r2SCAN meta-GGA run on tetragonal ordered TiTa2.5Nb0.5 (I4/mmm), neutral missing Ta atom (next to 8 Ta), 32-atom cell, μ_i = μ_i(pure element) finished: E_f = 2.66 eV
HSE06 hybrid DFT run on Cs2RbMnO4 (Imm2), (100) surface, 9.4 Å film finished: computed band gap = 2.74 eV